Calculated properties

Calculations on Ba3Mn2O5 (Immm) (on the lattice of Ba3Cu2O5) with HSE yield a maximum site-projected spin moment of 3.588 Bohr magnetons.
Calculations on CaCePd2As2 (Pmma) (-0.8% uniaxial strain along [001]) with GGA-PBEsol yield a maximum site-projected spin moment of 0.246 Bohr magnetons, a strain energy per atom of 0.520 meV atom⁻¹, a uniaxial stress (tension positive) of -0.920 GPa, an average DOS within approximately ±0.4 eV of the Fermi level of 2.126 states/eV per atom and a spin polarisation near the Fermi level of 14.21 %.
Calculations on C10H14N4NiO10 (P-1, triclinic) (at 6 GPa) with HSE yield a maximum site-projected spin moment of 1.741 Bohr magnetons.
With GGA-PBEsol, we obtain for RbCoBiCl6 (P312, trigonal) (spins alternating (0001) planes) a maximum site-projected spin moment of 2.436 Bohr magnetons and an energy difference ΔE relative to the calculation started from ferromagnetic (FM) order of 0.25 meV per Co atom.